r2SCAN gives the (010) surface of HfWO4 in Cmmm (10.4 Å film) a density of states N(E) averaged over approximately EF ± 0.2 eV of 0.563 states/eV per atom.
PET-MAD-S 1.6 (machine-learned potential) gives ordered Zr0.5Ti0.5Si(010) surface in #26 (5.2 Å thick layer) a surface formation energy of 2.35 J/m².
PBE predicts that In2Ga2SbP3 in R3m has a volume per atom of 25.9 Å³/atom.
r2SCAN predicts that AgBi2NaO6 in #146 (remark: doubtful: it includes the strain energy of another functional's geometry) has a formation energy referenced to the R-3 phases of AgBiO3 and NaBiO3 of 1.293 meV/atom.
r2SCAN predicts that a neutral Zr-on-Ta antisite (Zr_Ta) (site 3 of 3) in C7Ta5Zr2 in #2 (28-atom supercell, referenced to the pure elements) has an E_f of -0.63 eV.
PBE predicts that a nanosheet of SbSe3TeV (remark: doubtful) has a work function Φ of 5.04 eV.
LDA gives the (100) surface of In4GaAs2Bi3 in I-4m2 (4.6 Å film) an E_vac − E_VBM of 4.52 eV.
PBE0@PBE gives Hf2O6Sn in #21 a calculated band-gap energy of 6.16 eV.
HSE06@PBE predicts that ordered Ga0.5Al0.5N in #26 has a calculated largest energy gap near the Fermi level of 4.345 eV and a calculated HOMO-LUMO energy gap ΔEHL of 4.345 eV.
WC predicts that the (11-20) surface of CdZnSe2 in R3m (4.1 Å film) has an E_vac − E_VBM of 5.82 eV.
optB88-vdW predicts that β-brass (CuZn) has a density of states N(E) averaged over approximately EF ± 0.2 eV of 0.244 states/eV per atom and an average vF of 13.80 10⁵ m/s.
r2SCAN+D3(BJ) gives substitutional N on the C site (N_C) (next to 3 Si and 1 Sn) in C3GeSi3Sn in #156 (dopant: N, 16.7%) a density of states N(E) averaged over approximately EF ± 0.4 eV of 0.157 states/eV per atom.